DFT results

formula	case	method	remark	result
In-Ga-Zn oxide (amorphous, 4:1:1 metal atomic ratio)	Zn atom (bonded to 4 O; 3.31 Å from the defect) at interstitial H (charge -1; as H on metal; nearest metals In at 1.8 Å, In at 2.5 Å, In at 2.9 Å, Zn at 3.3 Å and Zn at 3.5 Å)	LAK on r²SCAN geometries	such values missed their lab check; a learned potential made the glass; usually not the lowest form at this charge; includes a lasting rearrangement of the glass	C_Q(⁶⁷Zn) 33.1 MHz
a shorted capacitor of tetragonal (P4mm) PbTiO3 (001) between Pt(001) electrodes	17 cation planes thick, ending in PbO, fcc Pt strained to fit the film, abrupt single-domain model, with La in place of all the outermost cations at its top interface, polarized toward the top interface, planes counted from the interface that the polarization points away from	r²SCAN+rVV10	not checked against measurements	plane-resolved DOS at E = E$_F$ in cation plane no. 1 0.13 per eV per cation; plane-resolved DOS at E = E$_F$ in cation plane no. 2 0.049 per eV per cation; plane-resolved DOS at E = E$_F$ in cation plane no. 3 0.0057 per eV per cation; plane-resolved DOS at E = E$_F$ in cation plane no. 4 0.0037 per eV per cation; plane-resolved DOS at E = E$_F$ in cation plane no. 5 0.00014 per eV per cation; plane-resolved DOS at E = E$_F$ in cation plane no. 6 0.00024 per eV per cation